{"compound": "SiBrI2_ads → SiBrI_ads + I_ads on silicon-terminated TaSi2(10-12)", "method": "RPBE//rev-vdW-DF2", "remark": "not checked against measurements; the surface itself rearranges", "reaction energy with each species adsorbed separately [eV]": -0.20}
{"compound": "Ti–Zr pair (neutral atoms, isolated)", "system": "lowest electronic state found, relative to the separate atoms", "method": "scalar-relativistic ωB97M-V", "remark": "not checked against measurements", "energy relative to the separated atoms at R = 0.25 Å [eV]": 9228.3, "energy relative to the separated atoms at R = 0.3 Å [eV]": 6111.7, "energy relative to the separated atoms at R = 0.35 Å [eV]": 4169.9, "energy relative to the separated atoms at R = 0.4 Å [eV]": 2870.8, "energy relative to the separated atoms at R = 0.45 Å [eV]": 2051.7, "energy relative to the separated atoms at R = 0.5 Å [eV]": 1511.1}
{"compound": "the reaction TiCl4* + Al* → TiCl3* + AlCl* on Al-terminated γ-TiAl(110)", "method": "harmonic transition-state theory on optB88-vdW//rev-vdW-DF2", "remark": "the same calculation in rev-vdW-DF2 missed its lab check on barriers; the saddle is only one stage's, and another may be higher; DFT didn't follow the whole path", "log10 k_fwd (s⁻¹ per site, unit coverages) at 200 °C": 10.4, "log10 k_fwd (s⁻¹ per site, unit coverages) at 300 °C": 10.8, "log10 k_fwd (s⁻¹ per site, unit coverages) at 400 °C": 11.0, "lg(k_rev/s⁻¹) at 300 °C, site-normalised, unit coverages": 6.6}
{"compound": "bare TiN(100) substrate compared with an amorphous Si3N4 substrate exposing 4.3 NH2 and 4.3 NH sites per nm²", "system": "initial uptake of (1-ethyl-1,4-cyclohexadiene)(ethylbenzene)ruthenium after the inhibitor ethanol (100 Pa; a layer with a one-molecule gap in each cell wherever it stays), precursor at 10 Pa", "method": "transition-state theory on r²SCAN+rVV10 (no better than guessing on published processes)", "remark": "this method missed its lab check on sticking probabilities; first steps on ideal surfaces, not a film's selectivity; one patch of a glass that a learned potential made; the limits are for a further step that takes 1 s or no time; the slab has a lower form; this approach missed its lab check on selectivity; uptake on Si3N4 is rough; uptake on TiN(100) may be too low", "lower-bound log₁₀ uptake-rate ratio, TiN(100)/Si3N4, at 150 °C": -30.1, "upper limit of lg(R_TiN(100)/R_Si3N4) at T = 150 °C": -27.8}
{"compound": "amorphous SiO2 with 4.1 OH per nm²", "system": "AsH3 adsorbed, 1.45 nm² cell, gas at 10 Pa", "method": "transition-state theory on ωB97M-V//r²SCAN+rVV10", "remark": "not checked against measurements; one patch of a glass that a learned potential made; the slab has a lower form", "log₁₀ of the equilibrium fractional surface coverage of the undissociated molecule at 250 °C, reactions excluded": -7.3}
{"compound": "HfSiO4", "space_group": "I41/amd", "system": "C on Si's site, in the growth that favours it most, with chemical potentials relative to the elements of -1.89 eV for C and -7.1 eV for Si", "method": "r²SCAN with HSE06 band edges", "remark": "not checked against measurements", "formation energy in the 0 charge state with the Fermi level at the valence band maximum [eV]": 1.17, "formation energy in the -1 charge state with the Fermi level at the valence band maximum [eV]": 7.10, "formation energy in the -2 charge state with the Fermi level at the valence band maximum [eV]": 12.03, "E_form (EF at midgap) [eV]": 1.17}
{"compound": "(-111)-oriented monoclinic HfO2 after surface hydroxylation (2.3 × 10¹⁴ terminal and 2.3 × 10¹⁴ bridging OH groups/cm²)", "system": "Cl atom (in Cl5Si2; bonded to Si; Cl-Si 2.04 Å; one of 2 alike) of reacted Si2Cl6 (split into Cl5Si2 (on Hf and O) and Cl (on Hf)), coverage 0.76 per nm²", "method": "HSE06 ΔSCF on r²SCAN+rVV10 geometries", "remark": "not checked against measurements; other products may be lower", "ΔBE(Cl 2p3/2) vs. Cl bonded to Si in Si2Cl6(g) [eV]": -1.86}
{"compound": "a-InGaZnO4 obtained at a quenching rate of 270 K ps⁻¹", "system": "O atom (neighbours Ga at 1.84 Å (which has 4 O), Zn at 2.00 Å (4 O), In at 2.11 Å (5 O)), defect-free, quenched sample 1", "method": "LAK ΔSCF on r²SCAN geometries", "remark": "not checked against measurements; a learned potential made the glass", "XPS chemical shift ΔEb of the O 1s level relative to its mean in the defect-free film [eV]": -0.40}
{"compound": "tetragonal (P42/nmc) Hf0.5Zr0.5O2 doped with Sc on 6.25% of the cation sites, with compensating vacancies on 1.56% and uncompensated vacancies on 1.56% of the O sites", "system": "stress-free, one quasi-random Hf15Zr15Sc2O62 cell", "method": "HSE06 on r²SCAN+rVV10 geometries", "remark": "the same calculation in r2SCAN+rVV10 missed its lab check", "relative energy with respect to the ferroelectric Pca2_1 phase [meV per formula unit]": 27.5}
{"compound": "gas-phase reaction CoCl2 + H2 → CoHCl + HCl", "method": "r²SCAN-D4//PBE0-D3(BJ)", "remark": "not checked against measurements; the saddle lies below the separated products; oxidative addition wasn't searched", "apparent enthalpy barrier of the single step at 298 K, relative to infinitely separated reactants [kJ/mol]": 132.3}
{"compound": "amorphous Ga-Zn oxide (Ga:Zn = 1:5)", "system": "O atom (bonded to 4 Zn; 3.06 Å from the defect) at an O vacancy holding one H (charge +1; as H on metal; the missing O was bonded to 4 Zn; nearest metals Zn at 1.7 Å, Zn at 2.1 Å, Zn at 2.8 Å, Zn at 3.2 Å and Zn at 3.6 Å)", "method": "r2SCAN", "remark": "not checked against measurements; a learned potential made the glass; includes a lasting rearrangement of the glass; without the cell's charged background, about 0.2 eV higher per unit of positive charge; with the core hole its sign may differ", "O 1s binding energy shift without final-state effects, relative to the O average in the defect-free film [eV]": 0.20, "initial-state O 1s core-level binding energy shift relative to the same atom in the defect-free structure [eV]": 0.06}
{"compound": "indium monophosphide", "system": "indium–phosphorus divacancy, charge -1, spin 1/2, about C3v symmetry, nucleus: In with 3 P at 2.53 to 2.54 Å, with the most spin, mean of 3 alike", "method": "r²SCAN on HSE06 geometries", "remark": "this charge is never the stable one; the isotropic part lacks core polarization; in a test radical the isotropic part was over 25% off the all-electron value", "indium-115 isotropic HFC constant [MHz]": 300, "anisotropic ¹¹⁵In hyperfine interaction constant b (A∥ = a + 2b) [MHz]": 54.0}
{"compound": "gaseous GaAsC12H28, the monomer of Ga2(C8H18As)2(Et)4 (C8H18As has SMILES CC(C)(C)[As-]C(C)(C)C)", "system": "from the crystal with space group P2/c, 2 formula units per primitive cell, hypothetical packing copied from the In analogue", "method": "rev-vdW-DF2", "permanent electric dipole moment (μ) [D]": 1.17, "lowest harmonic frequency [cm-1]": 25}
{"compound": "C", "space_group": "Fd-3m", "system": "under a constant hydrostatic tension of 2 GPa, in tension along [111], other stresses relaxed, stress and strain counted from the hydrostatic state", "method": "r2SCAN", "strain perpendicular to both the pulling direction and [1-10] at 1% axial extension [%]": 0.0, "strain perpendicular to both the pulling direction and [1-10] at 2.5% axial extension [%]": -0.1, "strain perpendicular to both the pulling direction and [1-10] at 5% axial extension [%]": -0.2, "strain perpendicular to both the pulling direction and [1-10] at 7.5% axial extension [%]": -0.3, "strain perpendicular to both the pulling direction and [1-10] at 10% axial extension [%]": -0.3, "strain perpendicular to both the pulling direction and [1-10] at 12.5% axial extension [%]": -0.5}
{"compound": "OH⁻-mediated cleavage of the Si-O bond of Si(CH3)3-OSi(CH3)3 in water", "system": "3 further explicit waters, etchant at 1 mol/L, associative path", "method": "LC-ωPBE-D3(BJ)/SMD//B3LYP-D4", "remark": "this method missed its lab check", "Gibbs free energy of association of the separated reactants into the reactant complex at 25 °C [kJ/mol]": 34.5, "activation free energy from the separated reactants to the first transition state (Si–O bond formation) at 25 °C [kJ/mol]": 88.4, "free energy of the adduct intermediate relative to the isolated reactants at 25 °C [kJ/mol]": 84.6, "relative free energy of TS2 at 25 °C (Si-O cleavage, separated reactants taken as zero) [kJ/mol]": 93.4, "Gibbs energy ΔG of the post-reactive complex relative to the reactants at infinite separation (25 °C) [kJ/mol]": 26.3}
{"compound": "CaGaSn", "space_group": "P63/mmc", "system": "r2SCAN structure", "method": "r²SCAN + Boltzmann transport with a constant relaxation time", "remark": "this method missed its lab check on Hall coefficients for a constant mean free path; a component's sign depends on the scattering that is assumed", "ordinary low-field Hall coefficient RH for B ∥ a at 295 K (negative for electrons) [×10⁻¹⁰ m³/C]": -9.40, "ordinary Hall coefficient R0 in the low-field limit (T = 295 K, H ∥ c, negative for electrons) [×10⁻¹⁰ m³/C]": 5.17, "direction-averaged initial slope dρ_H/dB of the ordinary Hall resistivity at 295 K (negative if electron-like) [×10⁻¹⁰ m³/C]": -4.54}
{"compound": "Ru(0001) (clean surface)", "system": "reaction MoO2Cl2 → MoOCl2* + O* at a full inhibitor layer of ethanol (bound by EtOH → C2H5O* + ½ H2; 5.7 per nm²), less one molecule per cell,, 1.57 nm² cell", "method": "r²SCAN+rVV10", "remark": "not checked against measurements; the inhibitors move aside, over an unknown barrier; the top may be a constrained point on the way into the layer", "ETS − E(separated reactants) [eV]": -0.69, "ΔETS = ETS(with inhibitor) − ETS(without inhibitor), best site on each surface [eV]": 2.37}
{"compound": "TiN(111), with a full layer of O in the places of the next N, and H on one O in three", "system": "F atom (bonded to Mo; F-Mo 1.84 Å) of intact adsorbed MoF6, coverage 1.08 per nm²", "method": "r²SCAN ΔSCF on r²SCAN+rVV10 geometries", "remark": "its lab check passed, but had no case like this; an idealized termination; may be in another magnetic state; a bond of the surface opens", "F 1s core-electron binding energy (CEBE) from EF on a scale anchored to one measured line [eV]": 683.95}
{"compound": "Nb at the Mo(110)/α-quartz SiO2(0001) coincidence interface with O-terminated SiO2", "system": "one solute atom per 1.19 nm², matched at 17:6 surface cells, rotated by 4.7°, SiO2 strained by -0.9% and -4.3%", "method": "RPBE", "remark": "the same calculation in r2SCAN missed its lab check; an idealized interface, with no sites tried inside the SiO2; the partner has distorted; the conductor would break within itself first; the fracture surfaces are metastable; the bare oxygen-rich face may have a lower form", "change in ideal work of separation per segregant atom, Rice-Wang thermodynamic model, segregant on the Mo fracture surface (negative if embrittling) [eV]": 0.48}
{"compound": "zinc-blende GaAs", "space_group": "F-43m", "system": "B on As's site, charge -2", "method": "r2SCAN", "⟨q_Bader⟩ over 4 Ga atoms at 2.1 Å from the defect centre [e]": 0.60, "⟨q_Bader⟩ over 12 As atoms at 3.9 Å from the defect centre [e]": -0.68}
{"compound": "Ir(111) slab with a p(2×2) array of O adatoms in threefold fcc positions (¼ monolayer)", "system": "Al atom (in AlCl2; bonded to 2 Cl, and to O and Ir of the surface) of reacted AlMeCl2 (split into AlCl2 (on Ir and O) and CH3 (on O)), coverage 0.98 per nm²", "method": "RPBE ΔSCF on r²SCAN+rVV10 geometries", "remark": "its lab check passed, but had no case like this; its calibration, in a metal, may not carry over; other products may be lower", "Al 2p3/2 core-electron binding energy (CEBE) from EF on a scale anchored to one measured line [eV]": 73.29}
{"compound": "Co(0001) with a single adatom", "system": "reaction Co(CO)3* + CO(g) → Co(CO)4* at the added Co atom (originally bonded to 3 Co), 1.31 nm² cell", "method": "rev-vdW-DF2//r²SCAN+rVV10", "remark": "not checked against measurements; a state may be metastable", "ΔE_uptake of the ligand [eV]": -1.43}
{"compound": "one Sb atom on free-standing graphene with a six-atom hole (one ring) whose 6 rim atoms each carry one H", "method": "RPBE on r²SCAN+rVV10 geometries", "remark": "the same calculation in r2SCAN+rVV10 missed its lab check", "depth of the deepest binding site below the free-atom energy (positive if bound) [eV]": -0.11, "transition-state energy for penetration relative to the free atom [eV]": 1.65, "energy of the lowest-energy site referenced to the adatom on the pristine sheet [eV]": 0.02, "transition-state energy for passing through the sheet, relative to an adatom on the pristine sheet [eV]": 1.57}
{"compound": "reaction (Cp)* → cyclo[CCHCHCHCH]* + H* on Ni/Si-terminated NiSi(010) (axes b < a < c)", "method": "RPBE//rev-vdW-DF2", "remark": "a much lower path may exist", "reaction barrier measured from the adsorbed reactant [eV]": 1.42}
{"compound": "amorphous oxide with a metal composition of In:Ga:Zn = 3:1:2", "system": "In atom (bonded to 5 O at 2.07 to 2.23 Å) (the higher in coupling of 2 such), defect-free, quenched sample 2", "method": "HSE06 on r²SCAN geometries", "remark": "such values missed their lab check, which had only other elements; a learned potential made the glass", "¹¹⁵In quadrupole coupling C_Q (eQV_zz/h) [MHz]": 344}
{"compound": "CH2N(ads) → CH2(ads) + N(ads) on the W(110) surface", "method": "rev-vdW-DF2", "remark": "not checked against measurements", "reaction energy with each species adsorbed separately [eV]": -0.75}
{"compound": "3C-carborundum", "space_group": "F-43m", "system": "substitutional Sc on the C site, charge +1, Sc relaxed off the site, like an interstitial beside a vacancy, no free-carrier scattering, 1e20 defects/cm³", "method": "r²SCAN + T-matrix and Boltzmann transport", "remark": "this method missed its lab check on dopants that give free carriers; the defect's scattering is probably a little low; may not be converged in the phonon mesh", "κL at 200 K [W/(m·K)]": 288, "κL at 400 K [W/(m·K)]": 154, "κL at 600 K [W/(m·K)]": 111}
{"compound": "Mo(CH2CHCHCH2)(CH2CHCCH2) adsorbed on Mo(110)", "method": "rev-vdW-DF2", "q_ads (Bader) [e]": -2.26, "adsorption-induced work function change at a coverage of one adsorbate per 1.12 nm² [eV]": -0.87, "highest unscaled harmonic adsorbate frequency ω_max [cm-1]": 3030}
{"compound": "gas-phase reaction CH2CHI → C2H2 + HI", "method": "rev-vdW-DF2//PBE0-D3(BJ)", "remark": "the same calculation in ωB97M-V missed its lab check on main-group barriers", "Eyring activation enthalpy at 298 K (single step) [kJ/mol]": 236.2}
{"compound": "Os2Al3", "space_group": "I4/mmm", "system": "interstitial Os, in an open site, not as a dumbbell, lowest such form found", "method": "r²SCAN + dilute-defect thermodynamics with r²SCAN vibrations", "remark": "not checked against measurements; uses lower magnetic states in which it wasn't relaxed", "log10 ceq (per lattice site) at 400 °C, stoichiometric composition": -52.5, "log10 of the equilibrium defect concentration per lattice site at 400 °C with 0.2 at.% excess Al": -57.4, "log10 of the equilibrium defect concentration per lattice site at 400 °C with 0.2 at.% excess Os": -47.6}
{"compound": "germanium", "system": "complex of a vacancy and the O interstitial, at the measured lattice, charge -1, spin 1/2, about Cs symmetry, nucleus: O with 2 Ge at 1.84 Å, part of the defect, 2.89 Å from the atom with the most spin", "method": "PBEsol on HSE06 geometries", "remark": "probably depends on the cell's size; sensitive to the k-mesh", "¹⁷O quadrupole coupling constant [MHz]": -8.39, "integrated spin magnetization in the atom's Voronoi volume [electrons]": 0.022}
{"compound": "one Hf atom on free-standing monolayer 1T-SnS2 with two S vacancies, one in each face and as close as they can be", "method": "r²SCAN+rVV10", "remark": "not checked against measurements; a trap on the path costs more to leave", "penetration barrier through the sheet from the landing site [eV]": 1.74}